Computed values

We ran B2GP-PLYP-D3(BJ)//ωB97X-D3(BJ) on the gas-phase dissociative electron attachment e⁻ + BCl2(OPh) → BCl2 + OPh⁻ (remark: not checked against measurements) and found that its thermochemical onset at 0 K is 2.69 eV.
We ran PBEsol ΔSCF on r2SCAN+rVV10 geometries on an In atom (bonded to 3 Cl, and to 2 O of the surface) of intact adsorbed InCl3 on amorphous InGaZnO4 bearing 6.9 OH groups per square nanometer (at a coverage of 0.86/nm²) (remark: its lab check passed, but had no case like this; one small patch, and a learned potential made the glass; the surface is metastable, as it has a lower form; partly dissociated, with a bond stretched by over 18%; a bond of the surface opens) and found that its In 3d5/2 core-level shift with respect to the substrate line is 1.29 eV.